transition-state theory on r²SCAN+rVV10 (no better than guessing on published processes) predicts that the initial uptake of MoOCl4 with no inhibitor on bare Pt(111) vs. a-SiO2 (4.1 OH/nm²) (p_precursor = 10 Pa) (remark: this method missed its lab check on sticking probabilities; first steps on ideal surfaces, not a film's selectivity; one patch of a glass that a learned potential made; the slab has a lower form; this approach missed its lab check on selectivity; uptake on Pt(111) may be too high) has an orders of magnitude by which uptake on Pt(111) is faster than on SiO2 at 250 °C of 1.2, an orders of magnitude by which uptake on Pt(111) is faster than on SiO2 at 400 °C of 1.8 and an orders of magnitude by which uptake on Pt(111) is faster than on SiO2 at 550 °C of 2.1.